DFT results

With PBEsol, we obtain for YScGaN3 (space group Imm2, orthorhombic) an atomic volume of 11.8 A^3/atom.